Calculated properties

Calculations on the gas-phase dissociative ionization e⁻ + NbCl4(OtBu) → NbCl4⁺ + OtBu + 2 e⁻ with PBE0-D3(BJ)//ωB97X-D3(BJ) (remark: not checked against measurements) yield a thermochemical reaction threshold ΔE(0 K) of 11.11 eV.